At the r2SCAN level, Pt3Tl2Ga [P6/mmm] shows a density of 14.41 g/cc, an energy relative to the most stable decomposition products of 14 meV per atom, an E_coh of 4.37 eV/atom and a density of states at the Fermi level of 0.24 per eV per atom. According to r2SCAN, Mg2VO3 [Immm] has a density of 4.30 g/cc, an energy relative to the most stable decomposition products of 21 meV per atom and an E_coh of 5.48 eV/atom. According to r2SCAN+rVV10, AlPoAt [Pnma] has a density of 6.42 g/cc and an energy relative to the most stable decomposition products of -31 meV per atom. According to r2SCAN, full-Heusler MgPd2Sb has a density of 8.72 g/cc, an energy relative to the most stable decomposition products of 31 meV per atom, an E_coh of 3.71 eV/atom and a density of states at the Fermi level of 0.30 per eV per atom. According to r2SCAN+rVV10, K4O(SO4) [P21/m] has a density of 2.35 g/cc, an energy relative to the most stable decomposition products of 67 meV per atom and an E_coh of 3.87 eV/atom. At the r2SCAN level, LiNiSn [F-43m] shows a density of 5.94 g/cc, an energy relative to the most stable decomposition products of 186 meV per atom, an E_coh of 3.29 eV/atom and a density of states at the Fermi level of 0.54 per eV per atom. According to r2SCAN, SrO2 [Pa-3] has a density of 4.17 g/cc and an E_coh of 4.46 eV/atom. In experiments on SrO2 (tetragonal, I4/mmm), the density is 4.71 g/cm³ (X-ray density). At the r2SCAN+rVV10 level, ordered In0.9Al0.1Sb0.2As0.8 [P-4] shows a density of 5.51 g/cc, an energy relative to the most stable decomposition products of 13 meV per atom and an E_coh of 3.21 eV/atom.